Simulation summary

Compound & Space group & System & Method & Result \\
\hline
CoAl8 & I4/mmm & - & EAM (force field) & volume 15.9 Å³/atom \\
tetragonal SrPt2SnGe & P4/nmm, no. 129 & - & GGA-PBEsol & density of states within about 0.2 eV of the Fermi level 0.458 states/eV per atom \\
Al3NiRu & P3m1 & - & rSCAN & density of states within about 0.2 eV of the Fermi level 0.597 states/eV per atom \\
triclinic C52H32N6 & P-1, no. 2 & under 0.5 GPa & DD-RSH-CAM & computed smallest direct gap 3.708 eV \\